DFT results

Y2Si2O7 (amorphous), one He atom by rev-vdW-DF2 on r2SCAN+rVV10 geometries (remark: not checked against measurements; a learned potential made the glass) → median permeation activation energy E_P (5 cells, maximum along the most favorable pathway through the glass, measured from the free gas) 1.32 eV, 5-cell median of the bottleneck energy on the easiest diffusion path through the glass, relative to the most stable site 1.25 eV
zircon-type HfSiO4, P atom occupying a Si lattice site neighboring a La atom occupying a Hf lattice site, charge +1, spin 1/2, about C2v symmetry, nucleus: La with 8 O at 2.29 to 2.49 Å, part of the defect, 2.43 Å from the atom with the most spin by DD-PBE0 on HSE06 geometries (remark: the isotropic part lacks core polarization) → isotropic part of the ¹³⁹La hyperfine tensor -81.9 MHz, anisotropic ¹³⁹La hyperfine coupling constant b (A∥ = a + 2b) 107 MHz
OH⁻ attack on a Si(GeH3)(OH)F-GeH3 cluster representing SiGe with Si–Ge bond rupture in aqueous medium, 3 additional explicit water molecules, 1 M etchant, associative mechanism by ωB97M-V/C-PCM//B3LYP-D4 (remark: this method missed its lab check; the change with temperature is unreliable; ωB97M-V's barriers for Ge and SiGe are far above those from measured etch rates) → log10 of the per-bond transition state theory rate in s⁻¹ at 80 °C in 1 M etchant 6.6
amorphous SiO2 of low density, reaction Si-O + HCl → Si-Cl + H-O of one molecule with one Si-O bond, at one 1.62 Å bond picked for a low transition state, with the attacked Si bonded to 4 O, and the leaving O to 2 Si at an angle of 123° to the bond, at the transition state by r2SCAN+rVV10 (remark: the glass is a bond-switching model; the attacked bond doesn't fully break) → Bader charge on the attacked Si atom 3.23 e, AIM charge on the departing oxygen atom -1.55 e, net Bader charge on the reacting molecule's Cl -0.65 e, Bader charge on the transferred H atom 0.59 e